Computed values

the aqueous equilibrium [Fe(H2O)6]³⁺ + C3H3N2⁻ ⇌ [Fe(C3H4N2)(OH)(H2O)4]²⁺ + H2O, ligand, in any protonation state: pyrazole; ωB97M-V/SMD//B3LYP-D4 with no outer waters (remark: this method missed its lab check; the method's mean absolute error on like measurements is 8.1 log units); log10 K_assoc at T = 25 °C 29.4; standard reaction free energy ΔG° at 25 °C -167.8 kJ/mol
formation of the PH3⁺/NiCl2⁻ ion pair in electron collisions with free NiCl2(PH3) molecules; r2SCAN-D4//ωB97X-D3(BJ) (remark: not checked against measurements); thermodynamic threshold energy at 0 K 7.93 eV
the reaction CH3NH* → CH3* + NH* on Si-terminated C54-TiSi2(111); harmonic transition-state theory on RPBE//rev-vdW-DF2 (remark: a lower minimum than the products' lies just after the saddle); 300 °C reverse rate constant per site at unit coverages, log10(k/s⁻¹) -4.1
reaction CF2ICF2I⁺(g, rearranged) → CF2ICFI⁺(g) + F(g), parent molecule: tetrafluoro-1,2-diiodoethane; ωB97M-V//ωB97X-D3(BJ) (remark: not checked against measurements); ΔE of dissociation at 0 K 3.41 eV
orthorhombic N2OSi2 (Cmc21), Fe_Si defect, charge +1, spin 3/2, about C1 symmetry, nucleus: Si with 1 O at 1.61 Å and 3 N at 1.71 to 1.75 Å, 3.04 Å from the atom with the most spin; DFT-HSE06 (remark: the ground state is unsure); ∫(ρ↑ − ρ↓) dV over the atom's Voronoi cell 0.013 electrons; s-projected spin magnetization within the atom's PAW sphere 0.003 electrons; p-orbital spin population in the atom's PAW sphere 0.007 electrons; integrated d spin density inside the atomic PAW sphere 0.002 electrons
hexagonal BNb5Si3 (P63/mcm), geometry optimized at the r²SCAN level; r2SCAN + Boltzmann transport with a constant mean free path (remark: this method missed its lab check; the mean Hall coefficient's sign depends on the scattering that is assumed; the bands' parts of the mean Hall coefficient nearly cancel, so unequal scattering could change even its sign); weak-field ordinary Hall coefficient at 295 K with the magnetic field along the a axis -1.25 ×10⁻¹⁰ m³/C; ordinary Hall coefficient R_0 in the low-field limit (T = 295 K, H ∥ c, negative for electrons) 4.69 ×10⁻¹⁰ m³/C; orientationally averaged weak-field ordinary Hall coefficient at 295 K 0.726 ×10⁻¹⁰ m³/C
clean (100)-oriented TiN surface, N atom (in C3H8N; bonded to 2 C, and to Ti of the surface) of the adsorbed product of the step Hf(NEtMe)4 → Hf(NEtMe)3* + NEtMe*, coverage 0.86 × 10¹⁴ cm⁻²; PBEsol ΔSCF on r2SCAN+rVV10 geometries (remark: its lab check passed, but had no case like this; the product may have lower forms; the hole is probably overscreened in this small cell); BE(N 1s) relative to the Fermi edge with single-line experimental calibration 398.04 eV; N 1s relative binding energy (substrate line set to zero) 0.60 eV
low-density a-InGaZnO4 (ρ = 4.75 g/cm³), In atom (with a share of the trapped electrons; neighbours O at 2.07, 2.30 and 2.31 Å; nearest metal In at 2.80 Å; 1.41 Å from the defect) at an O vacancy holding one H (charge -1; as H on metal; the missing O was bonded to 2 In and 1 Zn; nearest metals In at 1.4 Å, In at 2.4 Å, Zn at 2.6 Å, Ga at 3.1 Å and In at 3.7 Å); HSE06 ΔSCF on r2SCAN geometries (remark: not checked against measurements; a learned potential made the glass; metals trap two of the electrons, and in HSE06 such forms are almost never as stable as charge +1; without the cell's charged background, about 0.2 eV higher per unit of positive charge); In 3d XPS binding energy shift vs. the mean over In atoms in the defect-free film -0.51 eV
amorphous multicomponent oxide with In, Ga and Zn cations in a mole ratio of 1:1:4, Zn atom (bonded to 4 O and 1 H; to 4 O without the defect; 1.70 Å from the defect) at an O vacancy holding one H (charge -1; as H on metal; the missing O was bonded to 4 Zn; nearest metals Zn at 1.5 Å, Zn at 1.7 Å, In at 2.1 Å, Zn at 2.7 Å and Zn at 3.3 Å); DFT-r2SCAN (remark: not checked against measurements; a learned potential made the glass; it may ionize in a larger cell; metals trap two of the electrons, and in HSE06 such forms are almost never as stable as charge +1; without the cell's charged background, about 0.2 eV higher per unit of positive charge; with the core hole its sign may differ); Zn 1s BE shift (initial state only) vs. mean Zn BE of the defect-free film -0.09 eV; initial-state ΔBE(Zn 1s) vs. the same atom without the defect -0.01 eV
the gas-phase dissociation VF⁺ → V + F⁺; ωB97M-V//ωB97X-D3(BJ) (remark: not checked against measurements; a ground state's spin is unsure); ΔE of dissociation at 0 K 15.66 eV
wurtzite BeO, H_i defect, in the lowest-lying minimum on its diffusion path; DFT-HSE06 (remark: a rival form or path lies close; not checked against measurements); relaxation volume ΔV_rel of the +1 charge state, Fermi energy at the valence band edge 4.6 Å3; relaxation volume for q = +1, E_F at the CBM 12.6 Å3
amorphous In-Ga-Zn oxide (In:Ga:Zn = 1:1:2), Zn atom (with a share of the trapped electrons; neighbours O at 1.91, 1.95 and 2.02 Å; nearest metal In at 2.60 Å; 2.06 Å from the defect) at an O vacancy holding one H (charge -1; as H on metal; the missing O was bonded to 2 Ga and 1 Zn; nearest metals In at 1.8 Å, Zn at 2.1 Å, Ga at 2.7 Å, In at 3.0 Å and Ga at 3.1 Å); LAK ΔSCF on r2SCAN geometries (remark: not checked against measurements; a learned potential made the glass; it may ionize in a larger cell; metals trap two of the electrons, and in HSE06 such forms are almost never as stable as charge +1; without the cell's charged background, about 0.2 eV higher per unit of positive charge); Zn 2p XPS binding energy shift vs. the mean over Zn atoms in the defect-free film -0.44 eV
the gas-phase protolysis Ru(C2H5)Cp(CO)2 + HCl → RuCpCl(CO)2 + C2H6; r2SCAN-D4//ωB97X-D3(BJ) (remark: the same calculation in ωB97M-V missed its lab check on activation energies; one step's saddle wasn't found in DFT); TS enthalpy at 298 K relative to separated reactants (singlet pathway, step 1 of 2) 73.0 kJ/mol
a Ga vacancy with added H near the interface of amorphous Al2O3 on amorphous InGa3Zn2O8, 2.2 Å into the amorphous InGa3Zn2O8 from interface 1; HISS (remark: one site in one model; a metastable level in HSE06; the defect moves or rebonds away from this site; the same calculation in HSE06 missed its lab check); (-1/-2) charge transition level above the VBM of amorphous InGa3Zn2O8 1.64 eV
CHNH(ads) → HCN(ads) + H(ads) on HfN(100) with mixed Hf/N termination; r2SCAN+rVV10//rev-vdW-DF2 (remark: not checked against measurements; the program warned about an electronic state); ΔE_rxn (species adsorbed separately) -0.16 eV
CsCl-type NiAl(110) with one F adatom per surface cell, surface cell area 93 Å²; DFT-r2SCAN; mean Al-F bond length at the interface with the substrate, added-atom bonds only 1.68 Å
zinc-blende AsGa, P_Ga defect, charge +1, spin 1/2, about C3v symmetry, nucleus: As with 4 Ga at 2.45 to 2.47 Å, 4.0 Å from the atom with the most spin, mean of 3 alike; PBEsol on HSE06 geometries (remark: rough, as it's sensitive to the k-mesh; the isotropic part lacks core polarization; in a test radical the isotropic part was over 25% off the all-electron value); Fermi contact hyperfine constant of ⁷⁵As 8.16 MHz; ⁷⁵As dipolar hyperfine coupling A_dip (A∥ = A_iso + 2A_dip) 2.42 MHz
molybdenum (100) surface, bare before adsorption, with 10.1 × 10¹⁴ Cl atoms/cm² adsorbed, simulation cell with a 0.79 nm² cross-section parallel to the surface; RPBE//r2SCAN+rVV10 (remark: r2SCAN+rVV10 missed its lab check on level shifts; r2SCAN+rVV10's magnetism here may be an artefact); electron work function 4.98 eV; shift in work function (ΔΦ) caused by the surface modification 1.07 eV
gaseous Mo(CO)4(CNMe), name: tetracarbonyl(methyl isocyanide)molybdenum; ωB97M-V//ωB97X-D3(BJ) (remark: not checked against measurements; far from the other functionals); IP_ad 7.02 eV
HfO2 (Pca21), vacancy of Hf next to interstitial H, in its lowest form at each charge; DFT-HSE06 (remark: not checked against measurements); (-1/-3) charge transition level above the VBM at -1.5% hydrostatic volume change 1.744 eV; (-1/-3) charge transition level above the VBM at +1.5% hydrostatic volume change 1.692 eV; thermodynamic transition level ε(-1/-3) relative to the valence band maximum under -2% biaxial strain in the (001) plane 1.775 eV; thermodynamic transition level ε(-1/-3) relative to the valence band maximum under +2% biaxial strain in the (001) plane 1.648 eV; defect level E(-1/-3) − E_v, uniaxially stressed along [100] to -1% strain 1.741 eV; defect level E(-1/-3) − E_v, uniaxially stressed along [100] to +1% strain 1.694 eV
P42/nmc ZrO2 with 6.25 cation% Ce layered plane by plane into adjacent cation planes normal to the polar phase's b-axis, no external stress, supercell composition Zr30Ce2O64; r2SCAN+rVV10 (remark: this method missed its lab check); energy referenced to the polar Pca21 structure 17.8 meV per formula unit
amorphous multicomponent oxide with In, Ga and Zn cations in a mole ratio of 2:2:1, O atom (bonded to 1 In, 1 Ga and 1 Zn; 2.11 Å from the defect) at interstitial H (charge -1; as a hydroxyl; nearest metals Zn at 2.4 Å, Zn at 2.5 Å, In at 2.8 Å, In at 2.9 Å and In at 2.9 Å); HSE06 on r2SCAN geometries (remark: such values missed their lab check; a learned potential made the glass; metals trap two of the electrons, and in HSE06 such forms are almost never as stable as charge +1; includes a lasting rearrangement of the glass); electric quadrupole coupling constant C_Q of the O-17 nucleus 5.30 MHz
CH3CH* → CH3C* + H* step on the Ni-terminated δ-Ni2Si(100) slab (axes b < a < c); rev-vdW-DF2 (remark: not checked against measurements); ΔE_rxn (species adsorbed separately) 0.23 eV
amorphous multicomponent oxide with In, Ga and Zn cations in a mole ratio of 2:3:1, O atom (bonded to 1 In and 2 Ga; 3.03 Å from the defect) at interstitial H (charge +1; as a hydroxyl; nearest metals Ga at 2.4 Å, In at 2.4 Å, Zn at 2.5 Å, Ga at 2.6 Å and Ga at 2.9 Å); HSE06 on r2SCAN geometries (remark: such values missed their lab check; a learned potential made the glass); electric quadrupole coupling constant C_Q of the O-17 nucleus 5.95 MHz